First-principles data

At the DFT-r2SCAN level, H(i) in C-type Y2O3 (charge -1, atom: Y with 6 O at 2.24 to 2.39 Å and 1 H at 2.31 Å, 2.3 Å from the defect) shows a ground-state Bader charge of Y of 2.19 e and a change in Y Bader charge relative to the perfect crystal of -0.01 e.
At the r²SCAN+rVV10 level, one Y atom on free-standing monolayer 1H-MoS2 with three empty S columns about one ring (where it lands) shows an Y Bader charge of 1.65 e, an atomic moment of yttrium by Hirshfeld analysis of 0.02 μ_B, a spin moment of the whole cell (N↑ − N↓) of 1 μ_B, a r_min(Y–Mo) of 2.82 Å and a r_min(Y–S) of 2.87 Å.